DFT results

[MACE-MPA-0 (machine-learned potential)] rock-salt cadmium(II) telluride, +0.75% biaxial strain parallel to (110): total energy per atom referenced to zero strain = 0.705 meV/atom, mean in-plane stress (negative in compression) = 0.516 GPa
[DFT (r2SCAN)] PtNi3O6 (R3) (remark: not the ground state): electron effective mass = 0.86 mₑ